First-principles data

Calculations on LiBiSnTe3 [P3m1] with r2SCAN+SOC yield a VB spin splitting of 110 meV, a SOC-induced conduction-band spin splitting of 200 meV and a conduction-band spin-splitting coefficient α of 1.3 eV Å.
With r2SCAN+SOC, we obtain for KSrInCl<sub>6</sub> [P-31c] a VB spin splitting of 0.00 meV, a valence-band spin-splitting strength α<sub>v</sub> of 0.00 eV Å, a SOC-induced conduction-band spin splitting of 0.00 meV and a conduction-band spin-splitting coefficient α of 0.00 eV Å.
Calculations on cesium fluorochromate [No. 9] with r2SCAN+SOC yield a VB spin splitting of 0.00 meV and a SOC-induced conduction-band spin splitting of 0.00 meV.
With r2SCAN+SOC, we obtain for CuAu-ordered Ga<sub>2</sub>SbAs a VB spin splitting of 0.00 meV, a valence-band spin-splitting strength α<sub>v</sub> of 0.08 eV Å, a SOC-induced conduction-band spin splitting of 0.00 meV and a conduction-band spin-splitting coefficient α of 0.07 eV Å.